Calculations on Te substituting for S (site 2 of 2) in Ag2B2S3Se (space group C2) (1 in 12) with r2SCAN yield a substitution energy of 1.35 eV.